Crystal  Case  Functional  Remark  Result
hcp Ru(0001) / 4 atomic planes of bcc Nb(110) / hcp Ru(0001) junction  listed from the bottom up, matched at 11:9:11 surface cells, strained by up to 0.2%, each crystal's close-packed rows turned from the last one's by 5° then 5°  r2SCAN meta-GGA  this method missed its lab check; an idealized interface  work of adhesion (between the Nb and the upper Ru) 4.89 J/m²
the Si-terminated fluorite CoSi2(111) / 3 atomic planes of Ta-terminated rock-salt TaN(111) / Si-terminated fluorite CoSi2(111) junction  listed from the bottom up, matched at 9:13:9 surface cells, strained by up to 0.4%, each crystal's close-packed rows turned from the last one's by 14° then 14°, the two leads aligned  GGA-PBEsol  the same calculation in r2SCAN missed its lab check; an idealized interface  work of adhesion (between the lower CoSi2 and the TaN) 4.10 J/m²
TaN(111) barrier junction (7 atomic planes, rock salt, Ta-terminated) between C40 TaSi2(0001) contacts  listed from the bottom up, matched at 3:7:3 surface cells, strained by up to 0.4%, each crystal's close-packed rows turned from the last one's by 17° then 17°  r2SCAN meta-GGA  this method missed its lab check; an idealized interface  work of adhesion (between the lower TaSi2 and the TaN) 4.79 J/m²
L12 Al3Sc(111) / 7 atomic planes of N-terminated rock-salt TaN(111) / L12 Al3Sc(111) junction  listed from the bottom up, matched at 4:13:4 surface cells, strained by up to 2.1%, each crystal's close-packed rows turned from the last one's by 14° then 14°, the two leads aligned  GGA-PBEsol  the same calculation in r2SCAN missed its lab check; an idealized interface  work of adhesion (between the lower Al3Sc and the TaN) 2.01 J/m²
Pd3Si-terminated Fe2P-type Pd2Si(0001) / 7 atomic planes of Ta-terminated rock-salt TaN(111) / Pd3Si-terminated Fe2P-type Pd2Si(0001) junction  listed from the bottom up, matched at 1:4:1 surface cells, strained by up to 2.7%, each crystal's close-packed rows turned from the last one's by 9° then 9°, the two leads aligned  GGA-PBEsol  the same calculation in r2SCAN missed its lab check; an idealized interface; a layer is distorted or partly rebuilt; a lower structure may exist  work of adhesion (between the lower Pd2Si and the TaN) 4.38 J/m²; work of adhesion (between the TaN and the upper Pd2Si) 4.38 J/m²
Ir/TiN/Ir sandwich with fcc (111) metal and a 2-plane B1 TiN(001) interlayer  listed from the bottom up, matched at 16:11:16 surface cells, strained by up to 2.4%, each crystal's close-packed rows turned from the last one's by 4° then 4°, the two leads twinned  RPBE  the same calculation in r2SCAN missed its lab check; an idealized interface  work of adhesion (between the lower Ir and the TiN) 1.17 J/m²
CsCl-structure NiAl(110) / 7-plane N-terminated rock-salt TaN(111) / CsCl-structure NiAl(110)  listed from the bottom up, matched at 8:11:8 surface cells, strained by up to 2.4%, each crystal's close-packed rows turned from the last one's by 8° then 8°  RPBE  the same calculation in r2SCAN missed its lab check; an idealized interface; a layer is distorted or partly rebuilt; counted to the lower form of the bare face  work of adhesion (between the lower NiAl and the TaN) 0.74 J/m²